DFT results

Calculations on ZnEt2 adsorbed on bare C54-TiSi2(001) (associative (non-dissociative) adsorption at 0.64 nm⁻²) with r²SCAN+rVV10 (remark: the thin slab distorts; the surface is metastable, as it has a lower form) yield a deformation energy of the surface of 0.36 eV, a deformation energy of the adsorbate of 0.82 eV, an interaction energy of the deformed adsorbate and surface of -3.50 eV and a nonlocal dispersion term of the adsorption energy of -0.49 eV.
With r²SCAN ΔSCF on r²SCAN+rVV10 geometries, we obtain for a C atom (bonded to 2 H and O, and to Ru of the surface) of intact adsorbed HCHO on (2×2)-O/Ru(0001) (0.25 ML, hcp hollow) (coverage 0.99 × 10¹⁴ cm⁻²) (remark: not checked against measurements) a core-level C 1s binding-energy shift (relative to C bonded to 2 H and O in gaseous HCHO, after adding the adsorbate-free surface's work function) of -5.45 eV, an initial-state part of the C 1s shift (relative to C bonded to 2 H and O in gaseous HCHO, after adding the adsorbate-free surface's work function) of -0.87 eV and a final-state (screening) part of the C 1s shift (relative to C bonded to 2 H and O in gaseous HCHO, after adding the adsorbate-free surface's work function) of -4.58 eV.